First-principles data

crystal & symmetry & system & method & result \\
\hline
cubic cesium thallium trichloride & Fm-3m, cubic & -1.5% [111] uniaxial strain & DFT (LDA) & volume 31.5 Å³ per atom \\
SiGeO$_4$ & P-42$_1$m, tetragonal & - & DFT-PBE & formation energy -2.09 eV per atom \\
GaTlSeTe & R3m, rhombohedral & - & DFT (r2SCAN) & calculated band gap 0.30 eV \\
Co$_7$Fe & P4/mmm, tetragonal & -1% [100] uniaxial strain & vdW-DF-C09 & density of states within about 0.2 eV of the Fermi level 1.159 states/eV per atom; spin polarisation near the Fermi level -57.86 %; largest spin moment on one atom 2.554 μB \\
Sn3CuO4 & P4mm & -2.4% biaxial strain in the (100) plane, other dimensions held & PBE+D3(BJ) & density of states within about 0.2 eV of the Fermi level 0.214 states/eV per atom; spin polarisation near the Fermi level -2.90 %; largest spin moment on one atom 0.450 μB; energy relative to the unstrained cell 8.018 meV/atom; mean in-plane stress, positive in tension -3.027 GPa \\
YIn2N3 & P-3m1 & - & PET-MAD-S 1.6 (machine-learned potential) & lowest optical phonon at the zone centre (negative if imaginary) 103.6 cm⁻¹ \\
Sc3In2N5 & I4/mmm & -2% biaxial strain in the (001) plane & DFT-PBE & energy relative to the unstrained cell 11.38 meV/atom; mean in-plane stress, positive in tension -7.726 GPa \\
silver indium telluride & P4/mmm, tetragonal & - & DFT-PBEsol & density of states within about 0.2 eV of the Fermi level 0.429 states/eV per atom; mean Fermi velocity 8.175 10⁵ m/s; shear modulus (Hill average) 25.86 GPa; Young's modulus (Hill average) 68.02 GPa; energy relative to the I-42d structure 72.60 meV/atom; Poisson's ratio (Hill average) 0.315 \\